Simulation summary

r2SCAN+rVV10 gives Li2PtI6 [P-31m] a net magnetization of 0.00 μ_B/atom.

DFT (PBE) predicts that RbOH·H2O [Cmc21] has a ΔHf of -1.22 eV per atom. When RbOH(H2O) (phase not stated) is measured, the formation enthalpy is -177.8 kcal/mol, or -1.285 eV/atom (298 K).